{"compound": "Br3CsCu2", "space_group": "Cmcm", "system": "at 2 gigapascals", "method": "DFT (PBEsol)", "maximum first-shell Cu–neighbour separation r_max [angstrom]": 2.758, "ΔV/V [%]": -12.16}
{"compound": "Cu3Ni", "space_group": "Cmmm", "system": "+1.2% biaxial strain parallel to (100)", "method": "DFT (PBEsol)", "maximum first-shell Cu–neighbour separation r_max [angstrom]": 2.543, "strain along the (100) plane normal [%]": -1.004}
{"compound": "CuLiMn2O4", "space_group": "P-1", "method": "DFT (PBE)", "maximum first-shell Cu–neighbour separation r_max [angstrom]": 1.819}
{"compound": "CuFeRe2", "space_group": "Pmm2", "method": "DFT (PBE)", "maximum first-shell Cu–neighbour separation r_max [angstrom]": 2.716}
{"compound": "AgAs4Cu3S4", "space_group": "Pm", "system": "-1% biaxial strain parallel to (001)", "method": "DFT (PBEsol)", "maximum first-shell Cu–neighbour separation r_max [angstrom]": 2.387, "strain along the (001) plane normal [%]": 0.851}
{"compound": "AsClCuIn", "space_group": "I212121", "system": "+3.6% biaxial strain parallel to (001)", "method": "DFT (PBEsol)", "maximum first-shell Cu–neighbour separation r_max [angstrom]": 2.467, "strain along the (001) plane normal [%]": -5.591}
{"compound": "AuCu3Sn4", "space_group": "C2/m", "system": "+0.8% biaxial strain parallel to (001)", "method": "DFT (PBEsol)", "maximum first-shell Cu–neighbour separation r_max [angstrom]": 2.781, "strain along the (001) plane normal [%]": -0.691}
{"compound": "AuCu2Ni3Sn2", "space_group": "Pm", "system": "+1.2% biaxial strain parallel to (001)", "method": "DFT (PBEsol)", "maximum first-shell Cu–neighbour separation r_max [angstrom]": 2.909, "strain along the (001) plane normal [%]": -1.356}
{"compound": "CdCuGa", "space_group": "Pmmm", "system": "-0.75% biaxial strain parallel to (001)", "method": "DFT (PBEsol)", "maximum first-shell Cu–neighbour separation r_max [angstrom]": 2.753}
{"compound": "AuCu5Sn6", "space_group": "C2/m", "system": "+1.5% biaxial strain in the (010) plane", "method": "DFT (PBE)", "maximum first-shell Cu–neighbour separation r_max [angstrom]": 2.832, "strain along the (010) plane normal [%]": -1.639}
{"compound": "CuH4CoO4", "space_group": "P-1", "system": "-1.6% uniaxial strain along [100]", "method": "rVV10", "maximum first-shell Cu–neighbour separation r_max [angstrom]": 2.035, "average transverse strain [%]": 0.558}
{"compound": "Ag3Cu3Sn2", "space_group": "Pm", "system": "-1% biaxial strain parallel to (001)", "method": "DFT (PBE)", "maximum first-shell Cu–neighbour separation r_max [angstrom]": 3.373, "strain along the (001) plane normal [%]": 1.811}